* HfSi [#63]: DFT-r2SCAN formation energy per atom -0.86 eV atom⁻¹; vs experimental value: HfSi (Pnma): formation enthalpy = -142.26 kJ/mol, or -0.73719 eV/atom
* DyPd4As3 [#123]: DFT-r2SCAN formation energy per atom -0.65 eV atom⁻¹
* spinel ZnGa2O4: DFT-r2SCAN formation energy per atom -2.01 eV atom⁻¹
* Fe3Ni4Ga [#139]: DFT-r2SCAN formation energy per atom -0.14 eV atom⁻¹
* GaSiO3 [#1]: r2SCAN+rVV10 formation energy per atom -2.43 eV atom⁻¹
* TmAgTe2 [#113]: r2SCAN+rVV10 formation energy per atom -1.05 eV atom⁻¹
* Fe5Ni2 [#139]: DFT-r2SCAN formation energy per atom -0.03 eV atom⁻¹
* Ag2HgSnS4 [Pmn21]: r2SCAN+rVV10 formation energy per atom -0.29 eV atom⁻¹
* TiNb2C3 [Immm]: DFT-r2SCAN formation energy per atom -0.78 eV atom⁻¹
* Sc2CuAl3 [#166]: DFT-r2SCAN formation energy per atom -0.52 eV atom⁻¹
* ZrZn8Ge3Si4P16 [#82]: r2SCANh formation energy per atom -0.38 eV atom⁻¹
* FeCrTeO6 [#102]: r2SCAN+U formation energy per atom -1.71 eV atom⁻¹
* CuScSe2 [#12]: DFT-r2SCAN formation energy per atom -1.29 eV atom⁻¹
* Sc2Ir5GaB2 [#127]: DFT-r2SCAN formation energy per atom -0.91 eV atom⁻¹
* SnSe2 [I4/mcm]: r2SCAN+rVV10 formation energy per atom -0.23 eV atom⁻¹; vs experimental value: SnSe2 (P-3m1): formation enthalpy = -124.7 kJ/mol (298 K)
* GaTeBr [Pnnm]: r2SCAN+rVV10 formation energy per atom -0.67 eV atom⁻¹
* Gd12BiTa3O28 [#12]: DFT-r2SCAN formation energy per atom -3.43 eV atom⁻¹
* Hf4SnC3 [P63/mmc]: r2SCAN+rVV10 formation energy per atom -1.02 eV atom⁻¹
* Zr2CoAl3 [#166]: DFT-r2SCAN formation energy per atom -0.55 eV atom⁻¹
* Ba2Zn3Ge5 [Ibam]: DFT-r2SCAN formation energy per atom -0.38 eV atom⁻¹
* Zr5SiSb2 [#140]: r2SCAN+rVV10 formation energy per atom -0.89 eV atom⁻¹
* spinel CdAl2Se4: r2SCAN+rVV10 formation energy per atom -0.92 eV atom⁻¹
* Ruddlesden-Popper SrLa2Al2O7 [I4/mmm]: DFT-r2SCAN formation energy per atom -3.51 eV atom⁻¹
* KAg2SbS4 [#121]: DFT-HSE06 formation energy per atom -0.47 eV atom⁻¹